Simulation summary

Crystal, Symmetry, Case, Method, Remark, Energy ħω_pl of the lowest plasma resonance (highest-conductivity or mean polarisation) [eV]
ZrRuSb, F-43m, -, "r2SCAN+rVV10, for the best-conducting or the mean polarisation", -, 1.04
Sc2TiIrPt2, P4mm, "wavelength: 633, thickness: 10", "PBEsol, for the best-conducting or the mean polarisation", above a zero of ε1 at 2.09 eV that is too damped to count, 12.60
Pd2As, Cmc21, -, "r2SCAN, for the best-conducting or the mean polarisation", -, 17.73
Y2PdPt, Fm-3m, -, "r2SCAN, for the best-conducting or the mean polarisation", -, 10.64
LiBiSb2, P-3m1, "wavelength: 350, thickness: 10", "PBEsol, for the best-conducting or the mean polarisation", -, 4.66
Ca2Pb5Sb, P4/mmm, -, "r2SCAN, for the best-conducting or the mean polarisation", -, 12.82
BaGe5, P6/mmm, "wavelength: 800, thickness: 10", "PBEsol, for the best-conducting or the mean polarisation", -, 12.66
ScPt2In, Fm-3m, -, "r2SCAN, for the best-conducting or the mean polarisation", above a zero of ε1 at 2.43 eV that is too damped to count, 12.52
SrWO2N, Pmma, -, "r2SCAN, for the best-conducting or the mean polarisation", -, 2.28
ScGeSi, Cmcm, "wavelength: 633, thickness: 10", "PBEsol, for the best-conducting or the mean polarisation", -, 16.53
NiAsP, P213, -, "r2SCAN, for the best-conducting or the mean polarisation", above a zero of ε1 at 0.24 eV that is too damped to count, 21.31
1T-Ta2CS2, P-3m1, -, "r2SCAN, for the best-conducting or the mean polarisation", -, 1.90
Zr3Os2Pt, P-3m1, -, "r2SCAN, for the best-conducting or the mean polarisation", -, 13.96
KCuTe2, P4/nmm, -, "r2SCAN, for the best-conducting or the mean polarisation", -, 2.74
WMoO4, P21, -, "r2SCAN, for the best-conducting or the mean polarisation", -, 2.23
HgTi2Si2N5, R-3m, "wavelength: 633, thickness: 10", "PBEsol, for the best-conducting or the mean polarisation", -, 14.36
Sr4Pt3, P4/mmm, -, "r2SCAN, for the best-conducting or the mean polarisation", -, 10.15
TiMoRe, P-3m1, "wavelength: 633, thickness: 10", "PBEsol, for the best-conducting or the mean polarisation", above a zero of ε1 at 2.76 eV that is too damped to count, 11.05
Na2AuC6, P-3m1, "wavelength: 633, thickness: 10", "PBE, for the best-conducting or the mean polarisation", -, 1.85
MgHg, Pm-3m, -, "r2SCAN, for the best-conducting or the mean polarisation", -, 9.12
CaHf2SeS3, Pm, -, "r2SCAN, for the best-conducting or the mean polarisation", -, 1.86
CaHf2S4, P2/m, "wavelength: 633, thickness: 10", "PBEsol, for the best-conducting or the mean polarisation", -, 1.81
Hf3TiN2Cl4, Pm, -, "r2SCAN+rVV10, for the best-conducting or the mean polarisation", -, 22.36
CdTaS2, P63/mmc, "wavelength: 633, thickness: 200", "PBEsol, for the best-conducting or the mean polarisation", -, 1.54
MgTi3N4, Pm-3m, -, "r2SCAN, for the best-conducting or the mean polarisation", -, 1.86
CsSn5, P6/mmm, "wavelength: 633, thickness: 10", "PBEsol, for the best-conducting or the mean polarisation", -, 10.35
HfTe3, Pmmn, -, "r2SCAN, for the best-conducting or the mean polarisation", -, 17.71
MgNb2Si2, P4/mbm, "wavelength: 633, thickness: 10", "PBEsol, for the best-conducting or the mean polarisation", above a zero of ε1 at 1.20 eV that is too damped to count, 18.71
RuO2, Pa-3, -, "r2SCAN, for the best-conducting or the mean polarisation", -, 10.99
IrGaSi, F-43m, "wavelength: 532, thickness: 10", "PBEsol, for the best-conducting or the mean polarisation", -, 19.86
Ca2Cd5Si, P4/mmm, "wavelength: 532, thickness: 10", "PBEsol, for the best-conducting or the mean polarisation", -, 10.69
Sr3PbN, Pm-3m, "wavelength: 633, thickness: 10", "PBE, for the best-conducting or the mean polarisation", -, 1.56